Calculated properties

Q: What does HSE06, intrinsic part, bands filled at 300 K give for SnHf3N [Cmcm]?
A: The spin Hall conductivity in HSE06 is -843 ħ/e S/cm and the spin Hall conductivity in HSE06 with the spin along its own flow is 233 ħ/e S/cm.

Task: estimate the HSE06, intrinsic part, bands filled at 300 K result for Sc3SbTe3 [P21/m].
Answer: spin Hall conductivity in HSE06 48 ħ/e S/cm and spin Hall conductivity in HSE06 with the spin along its own flow 31 ħ/e S/cm

Task: estimate the HSE06, intrinsic part, bands filled at 300 K result for B2 AuLu [Pm-3m].
Answer: spin Hall conductivity in HSE06 294 ħ/e S/cm and spin Hall conductivity in HSE06 with the spin along its own flow 0 ħ/e S/cm

Task: estimate the HSE06, intrinsic part, bands filled at 300 K result for Bi5Ba3 [Fdd2].
Answer: spin Hall conductivity in HSE06 157 ħ/e S/cm and spin Hall conductivity in HSE06 with the spin along its own flow 225 ħ/e S/cm